DFT results

HgScCsF$_6$ (P312, trigonal), Cs$_{\mathrm{i}}^{×}$ defect, 27-atom supercell by evGW@r2SCAN (remark: doubtful) → theoretical largest gap near E$_F$ 3.836 eV